{"compound": "RbAgPuBr6", "space_group": "#163", "method": "r2SCAN+rVV10 shifted to the HSE06 gap", "ordinary refractive index at 589 nm": 1.76, "index of refraction for c-polarized light (589 nm)": 1.86}
{"compound": "Y2Pt4Zn3", "space_group": "#64", "method": "r²SCAN", "volume-specific absorption cross-section σ_abs/V of a small sphere in H₂O (400–700 nm) [μm²/μm³]": 17, "volume-specific absorption cross-section σ_abs/V of a small sphere in H₂O (700–1350 nm) [μm²/μm³]": 5.2}
{"compound": "LaCo2SbN", "space_group": "Cmcm", "method": "r²SCAN", "Fermi-level density of states g(E_F) in the presence of SOC [per eV per atom]": 0.52}
{"compound": "Rb2LiCrCl6", "space_group": "#164", "method": "HSE", "calculated min. direct gap [eV]": 4.20}